According to r2SCAN on HSE06 geometries, a gallium vacancy paired with a hydrogen interstitial defect in GaAs (charge -1, spin 1/2, about Cs symmetry, nucleus: Ga with 4 As at 2.46 to 2.49 Å, 2.47 Å from the atom with the most spin, mean of 2 alike) (remark: probably depends on the cell's size) has a local spin population from Voronoi analysis of 0.027 electrons.